Computed values

## Fe5PtPd3Ni (space group P4mm), -1.5% biaxial strain in the (100) plane
DFT (PBEsol) results
average DOS within approximately ±0.2 eV of the Fermi level: 0.708 states/eV per atom
electron spin polarization in an energy window around E<sub>F</sub>: -55.72 %
largest atomic spin magnetic moment: 2.842 μ_B
avg. in-plane stress (+ = tension): -6.743 GPa

## W<sub>2</sub>N<sub>3</sub> (space group P6<sub>3</sub>/mmc)
optB88-vdW results
average DOS within approximately ±0.2 eV of the Fermi level: 0.399 states/eV per atom

## Ba<sub>4</sub>Pt<sub>2</sub>AuZn (space group P-6m2), biaxial ε<sub>∥</sub> = +1.6%, (11-20) plane
hybrid DFT (HSE06) results
average DOS within approximately ±0.2 eV of the Fermi level: 0.558 states/eV per atom

## In<sub>4</sub>BiS<sub>3</sub> (space group I4/mmm)
hybrid DFT (HSE06) results
average DOS within approximately ±0.2 eV of the Fermi level: 0.310 states/eV per atom